{"compound": "silver rhodium selenide (AgRhSe₂)", "space_group": "C2/m, monoclinic", "method": "r2SCAN + spin-orbit coupling", "spin splitting of the valence band [meV]": 0.00, "valence-band spin-splitting constant [eV Å]": 0.00, "CB spin splitting [meV]": 0.00, "spin-splitting strength α in the conduction band [eV Å]": 0.00}
{"compound": "GeSb₂Ti₄", "space_group": "I4/mcm, tetragonal", "method": "r2SCAN meta-GGA", "Ti-site μ_spin magnitude (incl. SOC) [Bohr magnetons]": 0.37}
{"compound": "vanadium manganese ruthenium silicide (VMnRu₄Si₂)", "space_group": "R-3m, rhombohedral", "method": "r2SCAN meta-GGA", "local magnetic moment on V [Bohr magnetons]": -0.09, "local magnetic moment on Mn [Bohr magnetons]": 3.56}
{"compound": "lanthanum copper antimonide (LaCu₄Sb₃)", "space_group": "P4/mmm, tetragonal", "method": "r2SCAN meta-GGA", "imaginary part of the interband dielectric function at 0.5 eV": 31, "imaginary part of the interband dielectric function at 0.75 eV": 18, "imaginary part of the interband dielectric function at 1 eV": 25, "imaginary part of the interband dielectric function at 1.25 eV": 32, "imaginary part of the interband dielectric function at 1.5 eV": 27, "imaginary part of the interband dielectric function at 2 eV": 23}